Simulation summary

r²SCAN run on InGaZnO4 quenched into the amorphous state at 270 K ps⁻¹, Zn atom (bonded to 4 O; 3.20 Å from the defect) at an O vacancy (charge 0; the missing O was bonded to 2 Ga and 1 Zn; nearest metals Zn at 1.6 Å, Ga at 1.8 Å, Ga at 1.8 Å, Zn at 3.2 Å and In at 3.4 Å) (remark: not checked against measurements; a learned potential made the glass; with the core hole its sign may differ) finished: Zn 1s XPS binding energy shift (initial-state approximation) referenced to the mean of all Zn sites in the defect-free film = -0.26 eV, ΔE_B(Zn 1s, initial state) with respect to the same site in the defect-free cell = 0.22 eV